DFT results

transition-state theory on RPBE with r²SCAN+rVV10's prefactor run on a single Zn adatom at an A step (with a square microfacet) of Zn(0001) (remark: the same calculation in r2SCAN+rVV10 missed its lab check on barriers; the prefactor is assumed, and may be tenfold off; only a scale, as the barrier is under 3 kT) finished: frequency per pathway of exchange descent at the step edge at 400 °C = 4.3e+10 s⁻¹
transition-state theory on r²SCAN+rVV10 run on a single Hf adatom at a B step (with a triangular microfacet) of Ir(111) (remark: this method missed its lab check on barriers; the program warned about an electronic state; the prefactor is assumed, and may be tenfold off) finished: frequency per pathway of exchange descent at the step edge at 25 °C = 11 s⁻¹, frequency per pathway of exchange descent at the step edge at 100 °C = 2100 s⁻¹, frequency per pathway of exchange descent at the step edge at 250 °C = 780000 s⁻¹, frequency per pathway of exchange descent at the step edge at 400 °C = 2.1e+07 s⁻¹